Calculated properties

We ran PBEsol at r2SCAN's lattice on the C_O–Y_Hf center in monoclinic HfO2 [P21/c, monoclinic] (charge +2, at a 3-fold site of O, C1 symmetry, local vibrational mode: the highest of 2, mainly a stretch of O-C) (remark: its lab check passed, but had no case like this) and found that its harmonic wavenumber is 1077 cm-1.
When the C_Al defect in AlN (charge +2, Cs symmetry, local vibrational mode: the highest of 3) is calculated with RPBE at r2SCAN's lattice, the harmonic wavenumber is 1088 cm-1.
We ran PBEsol at r2SCAN's lattice on the Al_Si–Zr_Si center in low quartz (SiO2) (charge 0, C1 symmetry, local vibrational mode: the only one, mostly of atoms other than the defect's Al, in a phonon gap) (remark: its lab check passed, but had no case like this) and found that its harmonic wavenumber is 984 cm-1.
When a gain peak (mostly the C-H stretch of CH bonded to two C and N) in the infrared difference spectrum (after less before, reacting groups only, field normal to the surface, 20 cm-1 line width) of the step SiH3(NiPr2) → SiH3* + NiPr2* on bare (110)-oriented Mo (1.1 nm² per periodic cell) is calculated with r2SCAN+rVV10 (remark: such values missed their lab check in r2SCAN+rVV10; the product may have lower forms), the harmonic wavenumber is 2679 cm-1.
When a vacancy of Sb next to interstitial H in zinc-blende GaSb [F-43m] (charge +2, C3v symmetry, local vibrational mode: the 2nd highest of 2, a bend or wag of H across its bond to Ga, 2-fold degenerate) is calculated with HSE06 at r2SCAN's lattice, the harmonic vibrational frequency (64-site supercell, single k-point) is 491 cm-1.
When the band of the bend of NH bonded to three Ga (2 modes per cell) at the reacting site after the step N-H* + HfCl4 → N-HfCl3* + HCl on NH2/H-terminated GaN(10-10) (one NH2 on each surface Ga, one H on each surface N) (1.0 nm² per periodic cell) is calculated with DFT (PBEsol) (remark: the product may have lower forms), the mean harmonic wavenumber weighted by IR intensity is 967 cm-1.
We ran rev-vdW-DF2 on the band of the N-C stretch of CH2 bonded to C and N (mixed with the rock of CH3 bonded to C; C-C stretch of CH3 bonded to C; one mode per cell) at the reacting site after the step N-Hf(NH2)(NEtMe)2* + NH3 → N-Hf(NH2)2(NEtMe)* + HNEtMe (earlier: Hf(NEtMe)4 binds at N-H and loses NEtMe as HNEtMe, then NH3 replaces the grafted group's NEtMe with NH2, releasing HNEtMe) on NH2/NH-terminated β-Si3N4(0001) (6.0 NH2 nm⁻², 6.0 NH nm⁻²) (1.5 nm² per periodic cell) (remark: such values missed their lab check in r2SCAN+rVV10; the product may have lower forms) and found that its harmonic wavenumber is 875 cm-1.
We ran rev-vdW-DF2 on the band of the Si-O stretch of O bonded to Mo and Si (mixed with the Mo-O stretch of O bonded to Mo and Si; one mode per cell) at the reacting site before the step O-H* + O-MoO2Cl* → (O)2MoO2* + HCl (earlier: MoO2Cl2 binds at O-H and loses Cl as HCl) on OH/H-terminated Si(100)-(2×1) (one of each per dimer, all OH on the same side of the dimer row) (1.2 nm² per periodic cell) and found that its harmonic wavenumber is 534 cm-1.
We ran r2SCAN+rVV10 on a gain peak (mostly the umbrella of CH3 bonded to N) in the infrared difference spectrum (after less before, reacting groups only, field normal to the surface, 20 cm-1 line width) of the step SiMe3(NMe2) → SiMe3* + NMe2* on bare (110) facet of InP (1.5 nm² per periodic cell) (remark: the product may have lower forms) and found that its harmonic wavenumber is 1438 cm-1.
When the band of the rock of BH2 bonded to Ge (one mode per cell) at the reacting site after the step BH3(g) → BH2* + H* (at two bonded surface atoms (bare Ge and bare Ge)) on otherwise H-covered Ge(110) (1.4 nm² cell) is calculated with r2SCAN+rVV10 (remark: the product may have lower forms), the harmonic wavenumber is 623 cm-1 and the ω_harm (D in place of H) is 480 cm-1.
We ran DFT (PBEsol) on the band of the symmetric Rh-C stretch of C bonded to O and three Rh (mixed with the motion of the slab's own bonds; one mode per cell) at the reacting site after the step Ni(CO)4 → Ni(CO)3* + CO* on bare Rh(111) (1.0 nm² cell) (remark: such values missed their lab check in r2SCAN+rVV10; the product may have lower forms) and found that its harmonic wavenumber is 389 cm-1.
When the Be_Ga–Sn_Ga center in GaAs (charge 0, Cs symmetry, local vibrational mode: the 3rd highest of 3) is calculated with RPBE at r2SCAN's lattice, the harmonic vibrational frequency (64-site supercell, single k-point) is 475 cm-1.
When the band of the rock of CH3 bonded to Al and Ru (the higher in wavenumber of 2 such; one mode per cell) at the reacting site after the step AlMe3 → AlMe2* + Me* on bare (0001)-oriented Ru (1.0 nm² per periodic cell) is calculated with r2SCAN+rVV10 (remark: such values missed their lab check in r2SCAN+rVV10; the product may have lower forms), the harmonic wavenumber is 692 cm-1 and the ω_harm (D in place of H) is 524 cm-1.
When the band of the O-H stretch of weakly hydrogen-bonded OH bonded to In and Zn (one mode per cell) at the reacting site after the step O-H* + O-SiH2(NHtBu)* → (O)2SiH2* + tBuNH2 (earlier: SiH2(NHtBu)2 binds at O-H and loses NHtBu as tBuNH2) on amorphous InGaZnO4 with 6.9 OH per nm² (1.2 nm² cell) is calculated with DFT (PBEsol) (remark: such values missed their lab check in r2SCAN+rVV10; one small patch, and a learned potential made the glass; the product may have lower forms), the harmonic wavenumber is 3509 cm-1.
We ran RPBE on the C_S–C_S center in molybdenite (MoS2) [P63/mmc, hexagonal] (2H polytype, at the measured lattice, charge 0, D3h symmetry, local vibrational mode: the 3rd highest of 5, shared by the defect's C and C, 2-fold degenerate) and found that its harmonic wavenumber is 615 cm-1.